Calculated properties

[r2SCAN with HSE06 band edges] A-La₂O₃, O vacancy, Wyckoff 2d, x = 1/3, y = 2/3, z = 0.65 (remark: further charges may be stable): transition level above valence band (+2/+1) = 3.73 eV, transition level below conduction band (+2/+1) = 1.56 eV, transition level above valence band (+1/0) = 4.47 eV, transition level below conduction band (+1/0) = 0.82 eV
[r2SCAN meta-GGA] Zr₅C₄ (R-3m, #166), (10-14) facet, top layer Zr (out of ZrC), then C (out of ZrC), Zr (out of ZrC), C (out of ZrC) and Zr: outer atoms move out from slab middle (Zr) = -1.03 Å
[r2SCAN with HSE06 band edges] Mg₄ZnO₅ (C2/m, #12), Al dopant on a Mg site, 4i site at (0.2, 0, 0.8), under the growth conditions most favorable for the defect: formation energy with Fermi level in mid gap = 0.18 eV
[r2SCAN with HSE06 band edges] Al₄C₂SeS (I-4, #82), Al vacancy, optimal growth conditions for forming the defect: formation energy with Fermi level in mid gap = 4.69 eV
[r2SCAN meta-GGA] SnP₄O₁₂ (Pbcn, #60), (001) facet, top layer O (out of 3 O), then O, O, half a layer of P, P, O, 2 O (out of 3 O) and Sn: surface energy = 0.72 J/m2
[r2SCAN meta-GGA] bcc Ta (Im-3m, #229), C hopping between interstitial positions: migration barrier (in all three dimensions) = 1.60 eV
[r2SCAN with HSE06 band edges] stillwellite-type BaBPO₅, O vacancy, Wyck. 3b, frac. coords. 0.96 0 1/6, μi at the growth limit most favouring the defect (remark: further charges may be stable): formation energy with Fermi level in mid gap = 2.77 eV
[RPA+ on HSE06's orbitals] monoclinic HfO₂, W–vacancy pair moving on the Hf sublattice, q = -2 (remark: The r2SCAN search in the smaller supercell gave a path whose top lies 0.2 eV above this path's highest saddle in that same cell; this method missed its lab check): migration barrier (along [0 0 1]) = 3.50 eV
[r2SCAN+rVV10 with HSE06 band edges] AgP₁₅ (P-1, #2), Si dopant on a P site, Wyckoff site 2i, x = 0.37, y = 0.55, z = 0.63: emission width at 300 K (electron capture at charge 0) = 0.20 eV
[r2SCAN meta-GGA] Heusler Pd₂HfSn, (111) facet, top layer Pd, then Hf: work function = 4.45 eV
[r2SCAN+rVV10 with HSE06 band edges] ThNI (P4/nmm, #129), native Th interstitial: zero phonon line (electron capture at charge +3) = 1.87 eV, relaxation energy (electron capture at charge +3) = 0.44 eV, mean phonon energy (electron capture at charge +3) = 20 meV, classical barrier to nonradiative capture (electron capture at charge +3) = 1.15 eV, emission peak if radiative (electron capture at charge +3) = 1.43 eV, emission width at 300 K (electron capture at charge +3) = 0.37 eV
[r2SCAN meta-GGA] Cu₃PSe₂S₂ (Pmn2₁, #31), (110) facet, top layer Cu, then Se: surface energy = 0.20 J/m2